First-principles data

AgInSn (F-43m, No. 216), with the lattice vectors of CuInSn; GGA-PBEsol; bulk modulus K: 125 GPa
Co4PtNi (Pmm2); SevenNet-0 (machine-learned potential); bulk modulus K: 246 GPa
As2In4NP (P3m1, No. 156); PET-OMAD-S (machine-learned potential); bulk modulus K: 65 GPa
Au2Na2PRb2Sb (Pm, No. 6); PET-MAD-S 1.6+D3(BJ) (machine-learned potential); bulk modulus K: 27 GPa
CoFe2 (I4/mmm, No. 139); r²SCAN; bulk modulus K: 195 GPa
C22H32S4 (P-1); rVV10; bulk modulus K: 14 GPa
PdZn4 (Immm, No. 71); GGA-PBEsol; bulk modulus K: 118 GPa
Sc4Bi3Se (Cmmm); PET-OMAD-S (machine-learned potential); bulk modulus K: 69 GPa